First-principles data

Formula, Space group, System, Method, Density of states within about 0.2 eV of the Fermi level [states/eV per atom]
Ag2Al2Cu, No. 166, "(10-11) surface plane, film thickness 9.9 Å", DFT-LDA, 0.324
Ag4O5Te, No. 87, "(100) surface plane, film thickness 12.4 Å", GGA-PBEsol, 0.495